Calculations on hexagonal Hf2CSi in P6_3/mmc with LDA yield a DOS within ~0.2 eV of E_F of 0.334 states/eV per atom.
With r2SCAN, we obtain for a neutral F interstitial in Rb2TcF6 in P-3m1 (27-atom cell) (remark: doubtful: the average over energy may be far from the value at the Fermi level itself, and can even change the other way) a DOS within ~0.4 eV of E_F of 0.794 states/eV per atom.
Calculations on substitutional Mn on the Ti site (Mn_Ti) in tetragonal TiNb2Al2 in P4/mbm (1/6 substitution) with r2SCAN (remark: doubtful) yield a net spin magnetic moment per cell of 2.712 μ_B.
With PBEsol+D3, we obtain for orthorhombic Rb2CdO2(001) in Pbcn (9.4 Å thick film) an electron affinity of 1.53 eV.
With r2SCAN, we obtain for hexagonal ScPd2Sn(10-10) in P6_3/mmc (7.7 Å thick film) a DOS within ~0.2 eV of E_F of 0.692 states/eV per atom.
With v2-sregTM, we obtain for the (010) surface of Au3InAl in P21/m (6.4 Å film) a work function of 4.49 eV.
Calculations on substitutional Si on the S site (Si_S) in 1T-niobium disulfide (with 12.5% silicon) with HSE06+D3(BJ) yield a DOS within ~0.4 eV of E_F of 0.416 states/eV per atom.
With r2SCAN, we obtain for tetragonal FeZn2(110) in I4/mmm (5.5 Å thick film) a net magnetization of 0.89 μB/atom.